HSE06 on r²SCAN geometries run on am-InGaZnO4, O atom (bonded to 3 In and 1 Zn; 2.67 Å from the defect) at interstitial H (charge +1; as a hydroxyl; nearest metals Zn at 2.2 Å, In at 2.5 Å, In at 2.6 Å, Ga at 2.6 Å and In at 2.7 Å) (remark: such values missed their lab check; a learned potential made the glass) finished: quadrupole coupling C_Q of ¹⁷O = 2.49 MHz
DFT-r2SCAN run on bixbyite In2O3, N_O-C_O complex, charge +3, C1 symmetry, local vibrational mode: the 3rd highest of 7 (remark: its lab check passed, but had no case like this) finished: harmonic wavenumber = 992 cm-1, harmonic wavenumber (¹⁵N in place of ¹⁴N at the defect's N) = 984 cm-1, harmonic wavenumber (¹³C in place of ¹²C at the defect's C) = 988 cm-1